Task: estimate the r²SCAN-D4//ωB97X-D3(BJ) result for the gas-phase dissociative electron attachment e⁻ + TeHPh → TeH⁻ + Ph (remark: not checked against measurements).
Answer: thermochemical threshold energy at 0 K 0.46 eV